{"compound": "BeCu₂GeSe₂S₂", "space_group": "#5", "method": "DFT (PBEsol)", "energy of formation [eV/atom]": -0.44}
{"compound": "PdHgS₂", "space_group": "#156", "method": "MACE-MPA-0 (machine-learned potential)", "remark": "without LO-TO splitting", "top optical phonon [cm-1]": 272}
{"compound": "NaCaInF₆", "space_group": "#143", "method": "DFT (r2SCAN)", "volume [Å³/atom]": 11.6}
{"compound": "CsNaS", "space_group": "#187", "method": "DD-RSH-CAM", "calculated band gap [eV]": 3.79}
{"compound": "LaZnGa", "space_group": "#46", "method": "r²SCAN+rVV10", "remark": "doubtful: it includes the strain energy of another functional's geometry", "energy of formation [eV/atom]": -0.61}
{"compound": "LiCdInSe₃", "space_group": "#8", "system": "-1.2% biaxial strain parallel to (001)", "method": "DFT (r2SCAN)", "longest distance from Se to its first shell of neighbours [Å]": 2.694, "strain normal to the (001) plane [%]": 1.340}
{"compound": "ordered Ta₀.₅Nb₀.₅As₂", "space_group": "#8", "system": "uniaxially strained by +3% along [001]", "method": "DFT (PBEsol)", "lowest optical phonon at the zone centre (negative if imaginary) [cm⁻¹]": 121.6}
{"compound": "sphalerite (ZnS)", "system": "uniaxially strained by +2% along [110]", "method": "DFT (r2SCAN)", "mean lattice thermal conductivity at 300 K [W/(m K)]": 32.01, "mean lattice thermal conductivity at 300 K with a single isotope of each element [W/(m K)]": 35.52, "measured": "ZnS (cubic, F-43m): thermal conductivity 27 W/(m K) (single crystal, undoped)"}
{"compound": "La₂CuBiS₅", "space_group": "#46", "method": "hybrid DFT (HSE06)", "volume [Å³/atom]": 21.8}
{"compound": "RuGe₂", "space_group": "#140", "method": "GAM", "volume [Å³/atom]": 15.5}
{"compound": "Rh₃Cu₆InSn₂", "space_group": "#12", "method": "MACE-MPA-0 (machine-learned potential)", "transverse speed of sound in a polycrystal [km/s]": 2.396, "elastic Debye temperature [K]": 327.2}
{"compound": "PdPt2Te3Se3", "space_group": "R3", "method": "r²SCAN+rVV10", "remark": "without LO-TO splitting", "top optical phonon [cm-1]": 201}
{"compound": "ordered Mg₀.₅Cd₀.₅PbAs₂", "space_group": "#82", "system": "lattice parameters set to MgCdPb₂P₄ values", "method": "HSEsol+SOC", "remark": "doubtful: the gap is so narrow that the bands may be crossed or inverted", "calculated smallest direct gap [eV]": 0.131}
{"compound": "HfTi₂InB", "space_group": "#123", "method": "PET-OMat-S (machine-learned potential)", "lowest optical phonon at the zone centre (negative if imaginary) [cm⁻¹]": 106.1}
{"compound": "In", "space_group": "#139", "system": "+3% biaxial strain parallel to (100)", "method": "DFT (PBEsol)", "electron-phonon coupling constant λ": 1.176, "electrons' mean free path at 300 K [nm]": 7.237, "measured": "unstrained In (I4/mmm): electron–phonon coupling constant 0.805 (tunnelling)"}
{"compound": "SnGeSi4", "space_group": "P3m1", "method": "PET-MAD-S 1.6 (machine-learned potential)", "volume [Å³/atom]": 22.8}